First-principles data

vdW-DF run on ordered In0.25Ga0.5Al0.25P (No. 160), at the lattice parameters of InGa2AlAs4 finished: calculated energy band gap = 0.00 eV
HSE06 run on BaMgAg (No. 139) finished: calculated energy band gap = 0.00 eV
HSE06 run on ordered Mg0.5Zn0.5O (No. 115) finished: calculated energy band gap = 3.44 eV; vs observed: Mg0.5Zn0.5O (alloy): band gap = 4.5 eV (film)
r2SCAN+D3(BJ)+SOC run on PdPtAgGa (No. 139) finished: calculated energy band gap = 0.00 eV
GW (G0W0 from PBEsol) run on ordered Mg0.2Hg0.4Zn0.4S (No. 44) finished: calculated energy band gap = 1.42 eV
sX-LDA run on ZrSn2Te6 (R-3) finished: calculated energy band gap = 0.00 eV
HSE06+D3 run on Li2HfCl6 (P-31m), on the lattice of Li2HfBr6 finished: calculated energy band gap = 5.62 eV
HSE06 run on Rb2H2S (C2/c) finished: calculated energy band gap = 4.28 eV
HSE06 run on CdMgZnSSe2 (Cc), +0.75% uniaxial strain along [010] finished: calculated energy band gap = 2.66 eV
HSE06 run on HfCoP (No. 189), at the lattice parameters of NbCoP finished: calculated energy band gap = 0.00 eV
GW (G0W0 from HSE06) run on Ti3S4Se2 (No. 156), at the lattice parameters of Hf3S4Se2 finished: calculated energy band gap = 1.09 eV
HSE06+D3(BJ) run on InGaTe3 (Cmc21) finished: calculated energy band gap = 0.92 eV
r2SCAN run on ordered Cd0.5Zn0.5S (No. 122) finished: calculated energy band gap = 1.98 eV
PBEsol run on Ba2MgCaSe4 (P2/m) finished: calculated energy band gap = 1.63 eV
DD-RSH-CAM run on ordered Sn0.5Si0.5O2 (No. 82) finished: calculated energy band gap = 8.15 eV
HSE06 run on YVO4 (P2/c), on the lattice of InVO4 finished: calculated energy band gap = 3.63 eV; vs observed: unstrained YVO4 (I41/amd): band gap = 3.7 eV (phosphor host, Eu activated)